DFT results

Task: estimate the PBEsol result for a single S adatom on Ru(10-10).
Answer: nearest-neighbor Ru distance at the saddle point of the minimum-barrier hop 2.24 Å, adatom height at the transition state of the easiest hop, relative to the clean surface's outermost atom 1.38 Å, q$_{Bader}$ at the saddle point of the easiest hop -0.44 e and adatom spin moment magnitude (Hirshfeld) at the lowest-barrier hopping saddle point 0.00 Bohr magnetons